First-principles data

CsKSr2STe2 (Cm, No. 8)
functional: HSE06
remark: doubtful: the cell and its end members may not have kept one structure
energy of mixing from Cs2Sr2STe2 and K2Sr2STe2 in the C2/m structure: 13.83 meV/atom